formula & space group & system & theory & remark & computed smallest direct gap [eV] \\
\hline
(0 1 0)-oriented orthorhombic TlAgSe surface & Pnma, no. 62 & 9.4 Å thin film & HSE06@PBE & - & 1.885 \\
monoclinic SnNbS3Se & Cm, no. 8 & free-standing 2D crystal, 2-layer stack & rVV10 & doubtful: the gap is so narrow that the bands may be crossed or inverted & 0.301 \\